First-principles data

compound & space group & functional & density of states within about 0.2 eV of the Fermi level [states/eV per atom] & largest spin moment on one atom [μB] & largest orbital moment on one atom, in size [μB] \\
\hline
Ba2CuTeO6 & I4/mmm, #139 & PBEsol+SOC & 0.154 & 0.484 & 0.120 \\